Q: What does PET-OMAD-S (machine-learned potential) give for ZnPbSn2P3Sb in P1 (+0.5% biaxial strain in the (100) plane)?
A: The lowest optical phonon at the zone centre (negative if imaginary) is 46.81 cm⁻¹.

Task: estimate the PET-OMat-S (machine-learned potential) result for CaLaAuNi in Amm2.
Answer: lowest optical phonon at the zone centre (negative if imaginary) 80.31 cm⁻¹

Task: estimate the DFT (r2SCAN) result for scandium(III) selenide in Immm (uniaxial strain ε = +1% along [010]).
Answer: lowest optical phonon at the zone centre (negative if imaginary) 76.64 cm⁻¹

Task: estimate the DFT (PBEsol) result for Ga2S2Te in I41md (uniaxial strain ε = +3% along [100]).
Answer: lowest optical phonon at the zone centre (negative if imaginary) 43.88 cm⁻¹, mean electronic relative permittivity 6.731 and long-wavelength refractive index (mean over directions) 2.595

Q: What does DFT (r2SCAN) give for Sc3InN4 in Pmmm (+2.4% equibiaxial strain in (010), other strain components zero)?
A: The lowest optical phonon at the zone centre (negative if imaginary) is 109.2 cm⁻¹.

Task: estimate the PET-MAD-S 1.6 (machine-learned potential) result for La2W4SiGe3C2 in I4mm (ε = +1.6% along [110], all other strain components zero).
Answer: lowest optical phonon at the zone centre (negative if imaginary) 81.64 cm⁻¹

Task: estimate the DFT (PBEsol) result for YAgSe2 in Pmm2.
Answer: lowest optical phonon at the zone centre (negative if imaginary) 56.17 cm⁻¹

Task: estimate the DFT (PBEsol) result for CdGaAlSSe3 in P1 (under biaxial strain of -1% in the (001) plane).
Answer: lowest optical phonon at the zone centre (negative if imaginary) 64.40 cm⁻¹